compound; symmetry; case; theory; remark; result; expt.
Pd2W; Immm; -; DFT (PBEsol); -; "v_t (polycrystal) 2.849 km/s; Debye temperature from elastic constants 387.8 K"; -
BeLi2S2; Ibam; -; HISS; -; calculated bandgap 5.55 eV; -
β-cristobalite SiO2; I-42d; +1.6% biaxial strain in the (001) plane; hybrid DFT (HSE06); -; calculated bandgap 7.48 eV; unstrained SiO2 (amorphous, fused silica): band gap 9.0 eV (298 K)
PbTl2HgCl4; C2/m; -; PBE0+SOC; -; calculated lowest direct bandgap 3.743 eV; -
AgCs2F5; P4/mmm; -; hybrid DFT (HSE06); doubtful; directionally averaged hole effective mass (harmonic mean) 1.421 m0; -
TiAgCuFr2Se4; C222; -; DFT (r2SCAN); -; min. optical phonon freq. at Γ (imag. as negative) 22.63 cm-1; -
Ru2GaAl; Fm-3m; -; DFT-LDA; -; V/N 13.0 A^3/atom; -
Ni3Pt; R-3m; +3% shear strain between [1-100] and [0001]; MEAM (force field); -; "ΔE vs. the undeformed cell 2.766 meV/atom; τ 2.459 GPa"; -
Ga2CuAgSe4; I-4; at 6 GPa; PET-OMAD-S (machine-learned potential); without LO-TO splitting; highest optical phonon frequency at Γ 277 cm-1; -
chalcopyrite CdGeAs2; -; -; hybrid DFT (HSE06); -; ΔH_f -0.16 eV atom⁻¹; formation enthalpy -64.8 kJ/mol
SnSr2; Fm-3m; -; DFT (PBEsol); -; "min. optical phonon freq. at Γ (imag. as negative) 107.0 cm-1; Tr(κ_L)/3 at 300 K 3.127 W/mK; directionally averaged lattice thermal conductivity at 300 K without isotope scattering 3.178 W/mK"; -
NiAs-type PdTe; -; -; PET-OMat-S (machine-learned potential); without LO-TO splitting; highest optical phonon frequency at Γ 169 cm-1; -
Cu2SiSe2Te; Imm2; -; PET-MAD-S 1.6 (machine-learned potential); -; "polycrystalline shear modulus in the Voigt-Reuss-Hill approximation 27.43 GPa; VRH Young's modulus 71.98 GPa; VRH Poisson's ratio 0.312; isotropic aggregate V_P 4.301 km/s; v_t (polycrystal) 2.247 km/s; Debye temperature from elastic constants 265.3 K"; -
MoVS4; Amm2; on the lattice of WMoS4; r²SCAN+D3(BJ); -; mean density of states in a window of roughly ±0.2 eV centred on E_F 0.461 states/eV per atom; -
Zr3TeSe5; P31m; on the lattice of Ti3TeSe5; r²SCAN+D3(BJ); without LO-TO splitting; highest optical phonon frequency at Γ 280 cm-1; -
SnPtPdSc; F-43m; -; DFT (PBEsol); -; "stiffness matrix element C44 66.09 GPa; isotropically averaged Drude plasma energy 4.829 eV; orientation-averaged ρλ product 12.93 10⁻¹⁶ Ω m²; VRH Poisson's ratio 0.414"; -
Heusler InPd2Hf; -; -; HISS; -; K_0 160 GPa; -
Mn2LuO6; P-31m; -; BLYP; doubtful: it includes the strain energy of another functional's geometry; ΔH_f -2.31 eV atom⁻¹; -
NiCaSi; P4/nmm; -; hybrid DFT (HSE06); -; calculated bandgap 0.00 eV; -
chalcopyrite SnMgP2; -; +3.6% uniaxial strain along [110]; DFT (r2SCAN); -; mean transverse strain ε_trans -1.122 %; -
CsRbLa2O4; P-6m2; +1.5% biaxial strain in the (0001) plane; DFT (r2SCAN); without LO-TO splitting; highest optical phonon frequency at Γ 421 cm-1; -
AlGa3TiO8; Cm; at 10 GPa; DD-PBE0+SOC; -; calculated bandgap 5.29 eV; -
ordered Mg0.6Zn0.4O; R-3m; +0.8% biaxial strain in the (0001) plane; DFT (PBEsol); without LO-TO splitting; highest optical phonon frequency at Γ 636 cm-1; -
Pt2Mn; Immm; -; DFT (PBEsol); "not the ground state; without LO-TO splitting"; highest optical phonon frequency at Γ 226 cm-1; -